DFT results

1. Sr2NH in R-3m, (11-20) surface, 13.2 Å film: PBEsol+D3(BJ) (remark: doubtful: it includes the strain energy of another functional's geometry) surface energy γ 1.20 J m⁻²
2. (100) tetragonal Ni2MnGa surface in I4/mmm, tetragonal, 3.7 Å thick layer: PET-OMat-S (machine-learned potential) surface energy γ 1.73 J m⁻²